At the rev-vdW-DF2 level, As_Mo defect 1.7 Å beneath the Si-terminated hexagonal MoSi2(10-11) surface (As relaxes off the site) (remark: metastable, as the impurity lies lower away from the site) shows a height of the arsenic atom over the uppermost atoms of the pristine surface of 0.00 Å, an off-site relaxation distance of arsenic of 1.86 Å, a nearest-neighbor As–Si distance of 2.41 Å, a nearest-neighbor As–Mo distance of 2.71 Å, a net charge on arsenic (Bader partitioning) of -0.35 e and a maximum displacement of the host atoms of 0.35 Å.